According to PBE0-D3(BJ), the gas-phase reaction SiMe3(NEt2) + H2O → SiMe2(NEt2)(OH) + CH4 has a ΔH_298K for the reaction of -105.5 kJ mol⁻¹ and a reaction entropy change at 298 K, 1 bar of -12 J/(mol K).
At the ωB97M-V//ωB97X-D3(BJ) level, the oxidative addition RhCl₃(g) + HI(g) → RhHCl₃I(g) (remark: this method missed its lab check on transition metals' reaction enthalpies; a ground state's spin is unsure; a species has a lower, rearranged form) shows a 298 K reaction enthalpy of -10.1 kJ mol⁻¹, a ΔGr at 1 bar and 100 °C of 37.9 kJ mol⁻¹, a ΔGr at 1 bar and 200 °C of 50.8 kJ mol⁻¹, a ΔGr at 1 bar and 300 °C of 63.5 kJ mol⁻¹ and a ΔGr at 1 bar and 400 °C of 76.1 kJ mol⁻¹.
According to PBE0-D3(BJ), the gas-phase reaction Sr(OMe)2 → SrH(OMe) + HCHO (remark: not checked against measurements) has a ΔH_298K for the reaction of 252.7 kJ mol⁻¹ and a reaction entropy change at 298 K, 1 bar of 144 J/(mol K).
According to PBE0-D3(BJ), the gas-phase reaction Al(C2H5)2(CH3) → Al(C2H5)(CH2)(CH3) + CH3 (remark: not checked against measurements) has a ΔH_298K of reaction of 336.5 kJ mol⁻¹ and a ΔS at 298 K and 1 bar of 167 J/(mol K).
At the PBE0-D3(BJ) level, the gas-phase reaction La(NEtMe)3 + NH3 → La(NH2)(NEtMe)2 + HNEtMe (remark: not checked against measurements) shows a ΔH_298K for the reaction of 1.1 kJ mol⁻¹ and a reaction entropy change at 298 K, 1 bar of 32 J/(mol K).
According to PW6B95-D3(BJ)//ωB97X-D3(BJ), the gas-phase ligand-exchange reaction Rh(CH₂CHCH₂)(CO)₂ + AlCl₃ → RhCl(CO)₂ + Al(CH₂CHCH₂)Cl₂ (remark: not checked against measurements) has a 298 K reaction enthalpy of 160.9 kJ mol⁻¹.
According to PBE0-D3(BJ)//ωB97X-D3(BJ), the gas-phase protolysis Ru(C2H5)Cp(CO)2 + HCOOH → Ru(HCOO)Cp(CO)2 + C2H6 (remark: the same calculation in ωB97M-V missed its lab check on transition metals' reaction enthalpies) has a 298 K reaction enthalpy of -44.4 kJ mol⁻¹.
At the r2SCAN-D4//PBE0-D3(BJ) level, the gas-phase reaction Al(C2H5)2(CH3) → AlH(C2H5)(CH3) + C2H4 (remark: the same calculation in ωB97M-V missed its lab check) shows a ΔH_298K of reaction of 126.6 kJ mol⁻¹.
At the PW6B95-D3(BJ)//ωB97X-D3(BJ) level, the abstraction reaction AlH(CH₃)₂ + Cl → AlH(CH₂)(CH₃) + HCl in the gas phase shows a 298 K reaction enthalpy of -19.9 kJ mol⁻¹.
According to PBE0-D3(BJ), the gas-phase reaction Si(vinyl)(OMe)3 → SiH(OMe)3 + C2H2 (remark: not checked against measurements) has a ΔH_298K for the reaction of 207.3 kJ mol⁻¹ and a reaction entropy change at 298 K, 1 bar of 152 J/(mol K).
At the CCSD(T)//ωB97X-D3(BJ) level, the gas-phase ligand-exchange reaction SiBr₄ + SiH₂Cl₂ → SiBr₃Cl + SiH₂BrCl (remark: not checked against measurements) shows a 298 K reaction enthalpy of -0.2 kJ mol⁻¹.
According to ωB97M-V//PBE0-D3(BJ), the gas-phase reaction Ga(iPr)3 → GaH(iPr)2 + propene (remark: not checked against measurements) has a ΔH_298K for the reaction of 93.3 kJ mol⁻¹, a G(products) − G(reactants) at 298 K and 1 bar of 36 kJ mol⁻¹, a G(products) − G(reactants) at 500 K and 1 bar of -5 kJ mol⁻¹ and a G(products) − G(reactants) at 700 K and 1 bar of -46 kJ mol⁻¹.
At the ωB97M(2)//PBE0-D3(BJ) level, the gas-phase reaction Al(CH3CH(CH3)O)(C2H5)2 → Al(CH3CH(CH3)O)(C2H5) + C2H5 (remark: not checked against measurements) shows a ΔH_298K of reaction of 324.1 kJ mol⁻¹.
According to r2SCAN-D4//ωB97X-D3(BJ), the gas-phase ligand-exchange reaction PtF₆ + AlH(CH₃)₂ → PtHF₅ + Al(CH₃)₂F (remark: not checked against measurements; a species has a lower, rearranged form; strong spin-orbit coupling is left out) has a 298 K reaction enthalpy of -271.4 kJ mol⁻¹.
According to PBE0-D3(BJ), the gas-phase reaction GaH2(nPr) → GaH + C3H8 (remark: not checked against measurements) has a ΔH_298K for the reaction of 48.4 kJ mol⁻¹ and a reaction entropy change at 298 K, 1 bar of 123 J/(mol K).
According to r2SCAN+rVV10//PBE0-D3(BJ), the gas-phase reaction CH2CHCHCCCH2 → CH2CCCHCCH + H2 (remark: not checked against measurements) has a ΔH_298K of reaction of 198.4 kJ mol⁻¹.
At the optB88-vdW//PBE0-D3(BJ) level, the gas-phase reaction Hhfac → CF3C(OH)CHCO + CF3 (Hhfac: hexafluoroacetylacetone (enol), hfac: hexafluoroacetylacetonate) (remark: not checked against measurements) shows a ΔH_298K of reaction of 352.1 kJ mol⁻¹.
According to ωB97M-V//PBE0-D3(BJ), the gas-phase reaction MoO2(tBu-amd)2 + NH3 → MoO2(NH2)(tBu-amd) + HtBu-amd (tBu-amd: N,N'-di-tert-butylacetamidinato) (remark: not checked against measurements) has a ΔH_298K for the reaction of 35.0 kJ mol⁻¹, a G(products) − G(reactants) at 298 K and 1 bar of 11 kJ mol⁻¹, a G(products) − G(reactants) at 500 K and 1 bar of -8 kJ mol⁻¹ and a G(products) − G(reactants) at 700 K and 1 bar of -27 kJ mol⁻¹.
At the r2SCAN-D4//ωB97X-D3(BJ) level, the abstraction reaction SiH₂Cl₂ + H → SiHCl₂ + H₂ in the gas phase shows a 298 K reaction enthalpy of -64.5 kJ mol⁻¹.
At the CCSD(T)//PBE0-D3(BJ) level, the gas-phase reaction SiF3(OtBu) → SiF3(OH) + Me2C=CH2 (remark: not checked against measurements) shows a ΔH_298K for the reaction of 62.2 kJ mol⁻¹.
According to CCSD(T)//PBE0-D3(BJ), the gas-phase reaction SiMe(NMe2)3 + H2O → SiMe(NMe2)2(OH) + HNMe2 (remark: not checked against measurements) has a ΔH_298K for the reaction of -42.2 kJ mol⁻¹.
At the ωB97M(2)//PBE0-D3(BJ) level, the gas-phase reaction Zr(OMe)3(OEt) → Zr(OH)(OMe)3 + C2H4 (remark: not checked against measurements) shows a ΔH_298K for the reaction of 64.3 kJ mol⁻¹.
At the PBE0-D3(BJ)//ωB97X-D3(BJ) level, the gas-phase reaction MoOF4 + Si(NH2)3 → MoOF3 + SiF(NH2)3 (second reactant: a molecular model of a K centre, which is a threefold Si with an unpaired electron; surface modeled: silicon nitride) (remark: not checked against measurements; the pair has a much lower bound form, so the molecule may stay on the site instead) shows a 298 K reaction enthalpy of -241.0 kJ mol⁻¹.
According to r2SCAN-D4//ωB97X-D3(BJ), the gas-phase abstraction IrF6 + SiH3 → IrF5 + SiH3F (remark: the same calculation in ωB97M-V missed its lab check on transition metals' reaction enthalpies; a ground state's spin is unsure; strong spin-orbit coupling is left out) has a 298 K reaction enthalpy of -222.4 kJ mol⁻¹.